{"compound": "sinoite (Si₂N₂O)", "system": "(Hᵢ + Al_Si) complex, charge +1, spin 1/2, about C1 symmetry, nucleus: O with 2 Si at 1.61 to 1.65 Å, 2.68 Å from the atom with the most spin", "method": "DD-PBE0 on HSE06 geometries", "¹⁷O Fermi contact term [MHz]": -0.66, "oxygen-17 anisotropic hyperfine constant b, defined by A∥ = a + 2b [MHz]": -4.25, "eQV_zz/h at the ¹⁷O nucleus [MHz]": -5.23, "net spin within the atom's Voronoi cell [electrons]": 0.021}
{"compound": "the aqueous cleavage of the Sc-O bond of Sc(OH)F(H2O)-OSc(OH)2(H2O) (a cluster model of Sc2O3) by HF2⁻", "system": "3 further explicit waters, etchant at 1 mol/L, a path on which the metal first binds the new group", "method": "LC-ωPBE-D3(BJ)/SMD//B3LYP-D4", "remark": "this method missed its lab check; includes the metal's uptake of water; the metal may hold too few waters; forms with a further bridge, which can be much lower, were left out", "Gibbs free energy of the reactant complex relative to the separated reactants at 25 °C [kJ/mol]": -44.2, "G_rel of the 1st TS (forming Sc–F bond, 25 °C, zero at separated reactants) [kJ/mol]": -38.5, "ΔG of the first intermediate (bond unbroken, new non-aqua ligand on the metal) vs. separated reactants at 25 °C [kJ/mol]": -105.2, "Gibbs free energy of TS2 (Sc–F bond formation) relative to the separated reactants at 25 °C [kJ/mol]": -71.2, "G_rel of intermediate 2 after coordination of a new non-water ligand to the metal and before bond cleavage (25 °C, reference: separated reactants) [kJ/mol]": -128.7, "Gibbs free energy of TS3 (Sc-O bond cleavage) relative to the separated reactants at 25 °C [kJ/mol]": -76.5}
{"compound": "Gd-substituted wurtzite AlN (8.33% cation-site substitution)", "system": "fully relaxed, single Al₄₄Gd₄N₄₈ SQS, single domain", "method": "DFT (PBEsol)", "remark": "not checked against measurements", "piezoelectric constant e33 [C m⁻²]": 1.71, "piezoelectric constant e31 [C m⁻²]": -0.67, "piezoelectric constant e15 [C m⁻²]": -0.37, "effective thin-film piezoelectric coefficient e31,f [C m⁻²]": -1.30}
{"compound": "wurtzite GaN", "system": "(V_N + Sc_Ga) complex, total spin moment of 0 μB in the +3 charge state and 1 μB in the +2 charge state, with a metastable structure in the +2 charge state", "method": "DFT (r2SCAN)", "remark": "the pair isn't bound at some charges; one charge would lose its carrier to a band; such values missed their lab check", "Franck–Condon relaxation energy in charge state +3 after a vertical transition from charge state +2 [eV]": 0.70, "Franck–Condon relaxation energy in charge state +2 after a vertical transition from charge state +3 [eV]": 1.07}
{"compound": "non-defect O atom near the interface of a-InGaZn₄O₇ with an a-Al₂O₃ overlayer", "system": "3.0 Å into the amorphous Al2O3 from interface 2, total charge +1, reaction: O-H → H on another O, sought towards the channel's middle", "method": "HSE06 + transition-state theory with a kT/h prefactor", "remark": "one path at one site in one model; not checked against measurements", "zero-point-corrected log10 of the reverse reaction rate in s⁻¹ at 125 °C": 2.7, "zero-point-corrected log10 of the reverse reaction rate in s⁻¹ at 400 °C": 7.1}
{"compound": "CpH adsorbed on bare Ru(0001)", "system": "intact molecule, surface coverage 0.99 nm^-2", "method": "r2SCAN+rVV10", "deformation energy of the surface [eV]": 0.25, "E_def(adsorbate) [eV]": 1.25, "interaction energy between the deformed adsorbate and the deformed surface [eV]": -4.19, "nonlocal dispersion component of E_ads [eV]": -0.62}
{"compound": "gaseous PdOCl", "system": "name: chlorooxopalladium", "method": "binary-encounter-Bethe (BEB) theory on Hartree-Fock orbitals with an ωB97M-V threshold", "remark": "not checked against measurements; its ionization threshold is unsure; Hartree-Fock's electronic state may differ from DFT's", "total electron-impact ionization cross section at the peak [Å²]": 9.21, "electron ionization (EI) cross-section peak energy [eV]": 81}
{"compound": "Al₃Ti", "space_group": "I4/mmm", "system": "free-standing [100] nanowire (d = 0.65 nm), D022 structure, 8 atoms per repeat, as Al6Ti2", "method": "RPBE on rescaled r2SCAN geometries", "max. site magnetic moment [μB]": 1.03, "minimum atomic magnetic moment m_min (negative when opposite to the largest moment) [μB]": -0.01, "sum of local magnetic moments per 8-atom cell [μB]": 1.08}
{"compound": "gas-phase reaction Mn(CO)4 → Mn(CO)3 + CO", "method": "a collision-limit estimate on ωB97M-V//PBE0-D3(BJ)", "remark": "not checked against measurements; the functionals disagree widely; a ground state's spin is unsure", "log10 of the upper limit to the high-pressure-limit rate constant (s⁻¹) at 200 °C": 7.9, "log10 of the upper limit to the high-pressure-limit rate constant (s⁻¹) at 300 °C": 9.9, "log10 of the upper limit to the high-pressure-limit rate constant (s⁻¹) at 400 °C": 11.3}
{"compound": "H interstitial in amorphous InGaZnO₄ (cooling rate 270 K/ps)", "system": "independent structural model 5 with 168 atoms", "method": "HISS + transition-state theory with r2SCAN prefactors", "remark": "a learned potential made the glass; the activation energy is too high, to judge by measurements; the highest saddle's energy is only estimated", "activation energy of the defect's diffusivity at charge +1, 100 to 400 °C [eV]": 1.12, "log10 of the diffusion pre-exponential factor D0 in cm²/s, charge state +1, 100 to 400 °C": -0.5}
{"compound": "Si-doped m-Hf₀.₅Zr₀.₅O₂ (P21/c), 6.25 cat% Si", "system": "on a (111) polar-phase template at -1% epitaxial strain, in its own energetically favored orientation, one Hf₁₅Zr₁₅Si₂O₆₄ quasirandom configuration", "method": "DFT (r2SCAN)", "remark": "not checked against measurements; the monoclinic phase is strongly distorted", "energy relative to the polar orthorhombic Pca2_1 film [meV per formula unit]": -19.7}
{"compound": "gaseous Pt(CO)2(PH3)⁻", "system": "doublet, anion of: dicarbonyl(phosphine)platinum", "method": "ωB97X-D3(BJ)", "Pt–C distance (center to ligand) [Å]": 1.896, "Pt–P interatomic distance [Å]": 2.254, "bond angle ∠(C–Pt–C) [deg]": 136, "angle subtended at Pt by C and P [deg]": 112}
{"compound": "[Ga(C₃H₃O₄)(H₂O)₅]²⁺ = [Ga(C₃H₂O₄)(H₂O)₄]⁺ + H₂O + H⁺ (aqueous)", "system": "ligand, in any protonation state: malonate", "method": "LC-ωPBE-D3(BJ)/SMD//B3LYP-D4 with no outer waters and a literature proton hydration energy", "remark": "the same calculation in ωB97M-V/SMD missed its lab check; the method's mean absolute error on like measurements is 4.1 log units", "pK_a at 25 °C": -3.5}
{"compound": "β-Si₃N₄", "system": "Cr_Si, q = +1, S = 1/2, approximate Cs symmetry", "method": "DD-PBE0 on HSE06 geometries", "integrated spin density summed over all Cr sites [electrons]": 1.18, "integrated spin density summed over all N sites [electrons]": -0.21, "integrated spin density summed over all Si sites [electrons]": 0.04}
{"compound": "alpha-Ga₂O₃", "system": "P_Ga, q = +2, w/o free-carrier scattering, directional avg.", "method": "r2SCAN + T-matrix and Boltzmann transport", "remark": "this method missed its lab check on dopants that give free carriers; the defect's scattering is probably a little low", "lattice thermal conductivity (LTC) with 1 × 10^17 defects/cm^3 at T = 300 K [W/m-K]": 16.3, "300 K lattice thermal conductivity at a defect density of 1E18 cm-3 [W/m-K]": 16.3, "phononic thermal conductivity at 300 K with 1 × 10¹⁹ defects per cubic centimetre [W/m-K]": 16.2, "phonon thermal conductivity at 300 K and a defect density of 1 × 10²⁰ cm⁻³ [W/m-K]": 15.0, "lattice part of the thermal conductivity at 300 K with 1 × 10²¹ defects per cm³ [W/m-K]": 10.3}
{"compound": "bare Mo(110)", "system": "reaction HBpin → B(pin)* + H* (HBpin = pinacolborane), 1.12 nm² cell", "method": "RPBE//r2SCAN+rVV10", "remark": "not checked against measurements", "reaction energy with the products still adsorbed, referenced to the separated reactants [eV]": -0.54}
{"compound": "a-Al₂O₃ (7.2 OH/nm²)", "system": "MoCl5 adsorbed on a full inhibitor layer of acetylacetone (enol) (bound by Hacac + OH* → C5H7O2* + H2O; 3.6 per nm²), supercell area 1.11 nm², p_gas = 10 Pa", "method": "transition-state theory on r2SCAN+rVV10", "remark": "not checked against measurements; one patch of a glass that a learned potential made; the adsorbed precursor is ionized, so this holds only at about one per cell; the slab has a lower form; with estimated vibrations", "base-10 logarithm of the equilibrium fractional coverage of the intact adsorbate at 400 °C, without reactions": -6.7}
{"compound": "180° domain boundary on (101̄0) in wurtzite BN", "system": "zigzag inversion domain boundary IDB*", "method": "DFT (PBEsol)", "remark": "not checked against measurements", "σDW [mJ/m²]": 825.3, "areal energy barrier for rigid domain-wall motion by one step [mJ/m²]": 1587.8, "change in polarization across the domain wall [μC/cm²]": 426.7}
{"compound": "amorphous In-Ga-Zn oxide (In:Ga:Zn = 1:2:1)", "system": "O atom (bonded to 1 In and 2 Ga; 2.53 Å from the defect) at interstitial H (charge -1; as H on metal; nearest metals Ga at 1.5 Å, Ga at 2.7 Å, In at 2.8 Å, Ga at 3.0 Å and Ga at 3.0 Å)", "method": "DFT (r2SCAN)", "remark": "not checked against measurements; a learned potential made the glass; usually not the lowest form at this charge; includes a lasting rearrangement of the glass; without the cell's charged background, about 0.2 eV higher per unit of positive charge; with the core hole its sign may differ", "initial-state ΔBE(O 1s) vs. the O mean in the defect-free film [eV]": 0.32, "initial-state O 1s core-level binding energy shift relative to the same atom in the defect-free structure [eV]": 0.08}
{"compound": "bare Ir(111)", "system": "surface Ir atom (bonded to 9 Ir, and to Cl of the adsorbate; level with the adsorbate-free surface's top heavy atom; one of 4 alike) beside the adsorbed product of the step TaCl5 → TaCl4* + Cl*, coverage 0.98 per nm²", "method": "RPBE ΔSCF on r2SCAN+rVV10 geometries", "remark": "its lab check passed, but had no case like this; the product may have lower forms", "Ir 4f7/2 BE (vs. EF, one-point calibration to experiment) [eV]": 60.44, "ΔBE(Ir 4f7/2) vs. the substrate peak [eV]": -0.37}
{"compound": "Co", "space_group": "P6₃/mmc", "system": "substitutional Fe solute on the Co site at the core of a basal-slip ⟨a⟩ edge dislocation, 1/3⟨11-20⟩(0001) slip system, line direction ξ = ⟨1-100⟩, 1 defect per 8.7 Å of line length", "method": "RPBE", "nearest-neighbor distance of Fe in the bulk [Å]": 2.52, "Löwdin atomic charge on Fe (bulk) [e]": 0.27, "Hirshfeld magnetic moment of Fe in the bulk [μB]": 2.56}
{"compound": "bare GaAs(110)", "system": "band of the Hf-Cl stretch of Cl bonded to Hf (the higher in wavenumber of 2 such; one mode per cell) at the reacting site after the step HfCl4 → HfCl3* + Cl*, 1.4 nm² cell", "method": "r2SCAN+rVV10", "remark": "the product may have lower forms", "harmonic frequency [cm^-1]": 409}
{"compound": "AlN(0001) surface with 3/4 ML NH₂ and 1/4 ML NH₃ atop Al, after substitution of Cl for 9.0 NH₂ per nm²", "system": "1.00 nm² surface cell", "method": "r2SCAN+rVV10", "remark": "the polar slab has an unscreened field", "q_Cl from Bader charge analysis, averaged over added Cl with 1 Al in the first coordination shell [e]": -0.82, "d_Cl-Al (avg.), added Cl bound to 1 Al [Å]": 2.134}
{"compound": "C at the coincidence interface of Cu(111) with N-terminated wurtzite AlN(000-1)", "system": "one solute atom per 0.72 nm², matched at 13:9 surface cells, rotated by 13.9°, AlN strained by -2.2% and -2.2%", "method": "DFT (r2SCAN)", "remark": "not checked against measurements; an idealized interface, with no sites tried inside the AlN; may not be fully relaxed; the conductor would break within itself first; the fracture surfaces are metastable", "bulk-to-free-surface segregation energy of an interstitial solute in copper, onto the Cu fracture surface (negative ⇒ segregation favoured) [eV]": -1.47}